Computed values

PBE predicts that the tetragonal Sr₂NiMoO₆ (100) surface (thickness t = 5.6 Å) (remark: not the ground state) has an electron affinity of 3.5 eV.
LDA predicts that the neutral point defect Se_Te (3-fold site) in ZrMoSe₂Te₂ [No. 6] (relative to the pure elements, supercell of 24 atoms) (remark: doubtful: it includes the strain energy of another functional's geometry) has a defect formation energy of -0.5 eV.
PBE predicts that the neutral point defect V_P (site 5 of 5) in In₂Ga₂AlP₅ [No. 8] (relative to the pure elements, supercell of 30 atoms) (remark: doubtful: it includes the strain energy of another functional's geometry) has a defect formation energy of 2.8 eV.
MACE-MPA-0+D3(BJ) (machine-learned potential) predicts that W2MoS6 [Cm] has a volume of 18 Å³/atom.
PBEsol gives the neutral point defect Si_Ge in Sn₂GeSi₅ [No. 25] (relative to the pure elements, supercell of 32 atoms) a defect formation energy of 0.0 eV.
PBE gives the point defect Zr_Bi (site 2 of 2) in a sheet of Bi₂InSbS₂Te₄ (substitution level 1/4) (remark: doubtful) a work function of 4.6 eV.
LDA predicts that the zircon-type ThSiO₄ (110) surface (thickness t = 10.1 Å) (remark: doubtful: it includes the strain energy of another functional's geometry) has a surface energy of 1.4 J/m2.
r2SCAN gives the point defect Ge_Al in B2 IrAl (x_Ge = 12.5%) a lattice constant a of 3.003 Å, a mean distance from the doped site to its 8 nearest neighbours of 2.594 Å and a change in volume per atom of 0.974 %.
PET-MAD-S 1.6 (machine-learned potential) predicts that the neutral point defect V_Ge in A15 Nb₃Ge [No. 223] (Nb-rich limit, 32-atom supercell) has a defect formation energy of 2.9 eV.
PBEsol predicts that Sn [No. 225] has a density of states within about 0.2 eV of the Fermi level of 0.532 states/eV per atom and a mean Fermi velocity of 14.88 10⁵ m/s.
PBE predicts that the neutral point defect Hᵢ in orthorhombic FeS₂ (24-atom simulation cell) has a largest shift of a host atom of 0.089 Å.
MACE-MPA-0 (machine-learned potential) gives the point defect S_Br in a sheet of Hf₂N₂IBr (substitution level 1/4) a substitution energy of 0.8 eV.